compound, symmetry, method, shear modulus μ [GPa], modulus of elasticity [GPa]
Zn5InTe6 (zinc indium telluride), R3m, DFT-r2SCAN, 22, 57